DFT results

| compound | case | theory | remark | result |
|---|---|---|---|---|
| reaction of H<sub>2</sub>O<sub>2</sub> with YCl<sub>2</sub>(H<sub>2</sub>O)–OY(OH)<sub>2</sub>(H<sub>2</sub>O) (model compound for Y<sub>2</sub>O<sub>3</sub>) in water that cleaves the Y–O linkage but not the reagent's O–O bond | 1 M etchant, 3 more waters treated explicitly, bond from the metal to the incoming group forms first | ωB97M-V/SMD//B3LYP-D4 | this method missed its lab check; in ωB97M-V/SMD it lies below a neighboring minimum, so is no barrier from that side; includes the metal's uptake of water; the metal may hold too few waters; forms with a further bridge, which can be much lower, were left out | ΔG‡(TS2, H transfer) measured from the separated reactants at 25 °C -84.6 kJ/mol |
| aqueous oxidation of the Si-Si bond of SiHF-Si on an edge of a ten-atom cage cut from silicon and capped with H, as on a (100) face (a cluster model of silicon) by peracetic acid | stepwise oxidation mechanism, 3 additional explicit waters, etchant concentration 1 mol/L | PBE0-D3(BJ)/SMD//B3LYP-D4 | this method missed its lab check; a structure keeps a stray imaginary mode | relative free energy ΔG of transition state 2 (2 H transfers accompanying Si–O formation and rupture of Si–Si and O–O) at 25 °C with the separated reactants taken as zero 60.5 kJ/mol |